DFT results

Within r2SCAN+rVV10 with HSE06 band edges, Ni(001) on GeO2(101) (rutile structure) is found to have an electron barrier of 0.87 eV.
MgCu2-type HfMo2 (111)/monoclinic Y2GeO5 (20-1) was studied in r2SCAN+rVV10 with HSE06 band edges (remark: this method failed a lab check: a barrier's change between two metals on one substrate), where its electron barrier equals 1.49 eV and its hole barrier equals 4.37 eV.
the W5Si3–Si (111) interface, with Ir segregated at the interface was studied in r2SCAN with HSE06 band edges (remark: this method failed its lab check), where its electron barrier equals 0.81 eV and its hole barrier equals 0.31 eV.
Within r2SCAN+rVV10 with HSE06 band edges, Fd-3m LaNi2(100) on P-1 Nb2Se9(001) (remark: this method failed a lab check: a barrier's change between two metals on one substrate) is found to have an electron barrier of 0.38 eV and a hole barrier of 1.11 eV.
Within r2SCAN with HSE06 band edges, the MgIn–BAs (001) interface (remark: this method failed its lab check) is found to have an electron barrier of 1.40 eV and a hole barrier of 0.36 eV.
LaPt2 on Si(111) was studied in r2SCAN with HSE06 band edges (remark: this method failed its lab check), where its electron barrier equals 0.68 eV and its hole barrier equals 0.44 eV.
Within r2SCAN+rVV10 with HSE06 band edges, P6/mmm YGa2(11-20) on Cmm2 V2MoO8(010) (remark: this method failed a lab check: a barrier's change between two metals on one substrate) is found to have an electron barrier of -0.02 eV and a hole barrier of 1.97 eV.
Within r2SCAN+rVV10 with HSE06 band edges, hexagonal NbB2 (10-11)/cubic ZnTe (110) (remark: this method failed a lab check: a barrier's change between two metals on one substrate) is found to have an electron barrier of 1.23 eV and a hole barrier of 0.81 eV.
Within r2SCAN+rVV10 with HSE06 band edges, TiN (001) on baddeleyite-type HfO2 (111) is found to have an electron barrier of 1.00 eV. Experimentally, TiN on HfO2 has a Schottky barrier for electrons of 2.6 eV (polycrystalline ALD film).
Within r2SCAN+rVV10 with HSE06 band edges, Pd (111) on corundum-type Ga2O3 (11−20) is found to have an electron barrier of 1.12 eV. As measured, Pd on Ga2O3 (β) has a Schottky barrier for electrons of 1.29 eV (single crystal, (010) face, 300 K, I-V).
Within DFT-r2SCAN, palladium contact on GaAs, Pd(001)/GaAs(001), with phosphorus on the arsenic site at the interface (areal density 1.56 × 10¹⁴ cm⁻²) (remark: an idealized interface; this method failed its lab check on Si and Ge) is found to have an electron barrier of 0.55 eV and a hole barrier of 0.41 eV.
the ReSi–Si (001) interface, with S segregated at the interface was studied in r2SCAN with HSE06 band edges (remark: this method failed its lab check), where its electron barrier equals 0.43 eV and its hole barrier equals 0.69 eV.
Within r2SCAN+rVV10 with HSE06 band edges, Al (001) on LaScO3 (100) is found to have an electron barrier of 1.98 eV.
WGe2 on GaN(000-1) was studied in r2SCAN with HSE06 band edges (remark: this method failed its lab check), where its electron barrier equals 0.47 eV and its hole barrier equals 2.68 eV.
Within r2SCAN+rVV10 with HSE06 band edges, cubic ScPd3 (110)/orthorhombic MgGeN2 (010) (remark: this method failed a lab check: a barrier's change between two metals on one substrate) is found to have an electron barrier of 2.08 eV and a hole barrier of 2.08 eV.
Within r2SCAN+rVV10 with HSE06 band edges, rhombohedral Bi (01-12)/tetragonal ZnF2 (100) (remark: this method failed a lab check: a barrier's change between two metals on one substrate) is found to have an electron barrier of 0.53 eV and a hole barrier of 5.63 eV.
the VH2–InAlAs2 (110) interface was studied in r2SCAN with HSE06 band edges (remark: this method failed its lab check), where its electron barrier equals 0.37 eV and its hole barrier equals 0.99 eV.
Within r2SCAN with HSE06 band edges, the ScNi–AlAs (001) interface (remark: this method failed its lab check) is found to have an electron barrier of 0.41 eV and a hole barrier of 1.58 eV.
Be substituting for Ga at the Pt(001)/GaN(0001) interface (areal density 1.42 × 10¹⁴ cm⁻²) was studied in DFT-r2SCAN (remark: the cell has a built-in field; a lone dopant may differ; an idealized interface; this method failed its lab check on Si and Ge), where its electron barrier equals 1.65 eV and its hole barrier equals 0.70 eV.
Within r2SCAN with HSE06 band edges, ScPt on 3C-SiC(001) (remark: this method failed its lab check) is found to have an electron barrier of 0.62 eV and a hole barrier of 1.60 eV.
Within r2SCAN+rVV10 with HSE06 band edges, Au(111) on Ta2O5(110) (B-type pentoxide structure) is found to have an electron barrier of 2.65 eV. Measurements on Au on Ta2O5 find a Schottky barrier for electrons of 1.6 eV (film, 298 K, gas-anodized oxide, Schottky emission).
Within r2SCAN with hybrid band edges, the amorphous Tm0.9Ga0.1O1.5/GaN interface (remark: a learned potential made the glass; this method failed a lab check: barrier for electrons; 4f levels left out) is found to have an electron barrier of 1.216 eV.
Ir (111) on NaF (110) was studied in r2SCAN+rVV10 with HSE06 band edges, where its electron barrier equals 4.32 eV.
Within r2SCAN with HSE06 band edges, the HfGe–diamond (001) interface (remark: this method failed its lab check) is found to have an electron barrier of 3.64 eV and a hole barrier of 1.65 eV.